Calculated properties

Crystal, Case, Functional, Remark, Result
a-SiO2 (4.1 OH/nm²), "reaction O-H* + Ru(cymene)(chd) → O-Ru(cymene)(chd·H)* (Ru(cymene)(chd) = (1,3-cyclohexadiene)(p-cymene)ruthenium) at a full inhibitor layer of (dimethylamino)trimethylsilane (bound by SiMe3(NMe2) + H* → SiC3H9* + C2H7N; 2.8 per nm²), less one molecule per cell,, in-plane cell area 1.45 nm²", HSE06-D3(BJ)//r²SCAN+rVV10, not checked against measurements; an unconfirmed saddle; one patch of a glass that a learned potential made; the slab has a lower form, "apparent activation energy relative to the separated reactants 0.39 eV; Ea from the adsorbed state 1.35 eV; ΔETS = ETS(with inhibitor) − ETS(without inhibitor), best site on each surface 1.05 eV"
bare Ru(0001), "reaction [C2H4S2]H* + Ru(EtCp)2 → [C2H4S2]Ru(EtCp)* + EtCpH (Ru(EtCp)2 = bis(ethylcyclopentadienyl)ruthenium) at a full inhibitor layer of 1,2-ethanedithiol (bound by ethanedithiol → C2H5S2* + ½ H2; 3.2 per nm²), 1.57 nm² cell", rev-vdW-DF2//r²SCAN+rVV10, not checked against measurements, apparent activation energy relative to the separated reactants 1.41 eV; Ea from the adsorbed state 2.08 eV; reaction energy from the separated reactants to the adsorbed products 0.60 eV
clean W(110), "reaction Mo(cht)(CO)3 → Mo(cht)(CO)2* + CO* (Mo(cht)(CO)3 = tricarbonyl(cycloheptatriene)molybdenum) at a full inhibitor layer of 3-hexyne (bound by hexyne → C6H9* + ½ H2; 3.4 per nm²), less one molecule per cell,, in-plane cell area 1.48 nm²", r²SCAN+rVV10, "not checked against measurements; from a constrained structure, not a true saddle; the top may be a constrained point on the way into the layer", "apparent activation energy relative to the separated reactants -0.36 eV; ΔETS = ETS(with inhibitor) − ETS(without inhibitor), best site on each surface 5.71 eV"
a-Al2O3 (7.2 OH/nm²), "reaction O-[C3H9Si]* + AlMe3 → O-AlMe2* + [C3H9Si]Me (AlMe3 = trimethylaluminium) at a full inhibitor layer of (dimethylamino)trimethylsilane (bound by SiMe3(NMe2) + H* → SiC3H9* + C2H7N; 2.7 per nm²), less one molecule per cell,, in-plane cell area 1.11 nm²", ωB97M-V//r²SCAN+rVV10, "not checked against measurements; from a constrained structure, not a true saddle; one patch of a glass that a learned potential made; the slab has a lower form", apparent activation energy relative to the separated reactants 0.12 eV; Ea from the adsorbed state 1.94 eV
amorphous Si3N4 with 4.3 NH2 and 4.3 NH per nm², "reaction N-H* + MoCl5 → N-MoCl4* + HCl at a full inhibitor layer of octylphosphonic acid (bound by OctPO3H2 + NH2* → PC8H18O3* + NH3; 4.3 per nm²), 1.16 nm² cell", optB88-vdW//r²SCAN+rVV10, "not checked against measurements; from a constrained structure, not a true saddle; its edge-sharing tetrahedra may be unusually reactive; one patch of a glass that a learned potential made; other bonds change too; the slab has a lower form", "apparent activation energy relative to the separated reactants 4.42 eV; Ea from the adsorbed state 5.14 eV; ΔETS = ETS(with inhibitor) − ETS(without inhibitor), best site on each surface 5.44 eV"
bare Mo(110), "reaction TaCl5 → TaCl4* + Cl* at a full inhibitor layer of aniline (bound by aniline → C6H6N* + ½ H2; 2.6 per nm²), 1.54 nm² cell", rev-vdW-DF2//r²SCAN+rVV10, "not checked against measurements; an unconfirmed saddle; the inhibitors move aside, over an unknown barrier", apparent activation energy relative to the separated reactants 0.85 eV; Ea from the adsorbed state 1.72 eV
amorphous HfO2 with 6.7 OH per nm², "reaction O-H* + MoO2Cl2 → O-MoO2Cl* + HCl at a full inhibitor layer of ethanol (bound by EtOH + OH* → C2H5O* + H2O; 5.9 per nm²), 1.19 nm² cell", optB88-vdW//r²SCAN+rVV10, "not checked against measurements; a surface atom is drawn up, over an unknown barrier; from a constrained structure, not a true saddle; one patch of a glass that a learned potential made; the true top may be higher", "apparent activation energy relative to the separated reactants 0.39 eV; Ea from the adsorbed state 1.08 eV; ΔETS = ETS(with inhibitor) − ETS(without inhibitor), best site on each surface 1.35 eV"
otherwise Cl-covered Ge(001)-2×1, "reaction SiH4(g) → SiH3* + H* (dissociative adsorption) at the two atoms of one dimer (bare Ge and bare Ge), 2.56 nm² cell", r²SCAN+rVV10, this method missed its lab check on barriers, TS energy vs. separated reactants 0.01 eV; reverse barrier 1.77 eV
wurtzite CoO(0001) with 5.7 bridging OH per nm² (a model of native cobalt oxide), "reaction [C2H3O2]* + Ru(EtCp)2 → EtCp* + [C2H3O2]Ru(EtCp)* (Ru(EtCp)2 = bis(ethylcyclopentadienyl)ruthenium) at a full inhibitor layer of acetic acid (bound by AcOH + OH* → C2H3O2* + H2O; 5.7 per nm²), less one molecule per cell,, in-plane cell area 1.40 nm²", rev-vdW-DF2//r²SCAN+rVV10, "not checked against measurements; from a constrained structure, not a true saddle; this method nearly closes the oxide's gap", apparent activation energy relative to the separated reactants 4.12 eV; Ea from the adsorbed state 4.77 eV
bare TiN(100), "reaction Ru(C6H6)(chd) → Ru(chd)* + C6H6* (Ru(C6H6)(chd) = (benzene)(1,3-cyclohexadiene)ruthenium) at a full inhibitor layer of butanethiol (bound by BuSH → C4H9S* + ½ H2; 5.6 per nm²), less one molecule per cell,, 1.78 nm² cell", rev-vdW-DF2//r²SCAN+rVV10, "not checked against measurements; from a constrained structure, not a true saddle; its electronic state is in doubt; the inhibitors move aside, over an unknown barrier; the reference layer relaxed to a lower form", "apparent activation energy relative to the separated reactants 3.97 eV; Ea from the adsorbed state 4.52 eV; ΔETS = ETS(with inhibitor) − ETS(without inhibitor), best site on each surface 4.66 eV"
a-MoO3 with 4.1 OH/nm² (Mo native oxide model), "reaction Ru(tmm)(CO)3 → Ru(tmm)(CO)2* + CO (Ru(tmm)(CO)3 = tricarbonyl(trimethylenemethane)ruthenium) at a full inhibitor layer of acetic acid (bound by AcOH + OH* → C2H3O2* + H2O; 4.1 per nm²), less one molecule per cell,, in-plane cell area 1.46 nm²", r²SCAN+rVV10, "not checked against measurements; a structure isn't fully relaxed; from a constrained structure, not a true saddle; one patch of a glass that a learned potential made; the reference layer relaxed to a lower form", "apparent activation energy relative to the separated reactants 1.21 eV; Ea from the adsorbed state 1.78 eV; ΔETS = ETS(with inhibitor) − ETS(without inhibitor), best site on each surface 0.05 eV"
clean Cu(111), "reaction Hf(NEtMe)4 → C12H31HfN4* + H* (by C-H scission; Hf(NEtMe)4 = tetrakis(ethylmethylamido)hafnium) at a full inhibitor layer of pyridine (bound by pyridine → C5H4N* + ½ H2; 4.7 per nm²), less one molecule per cell,, in-plane cell area 1.48 nm²", r²SCAN+rVV10, not checked against measurements, "apparent activation energy relative to the separated reactants 0.71 eV; Ea from the adsorbed state 1.85 eV; ΔETS = ETS(with inhibitor) − ETS(without inhibitor), best site on each surface 2.04 eV; reaction energy from the separated reactants to the adsorbed products 0.08 eV"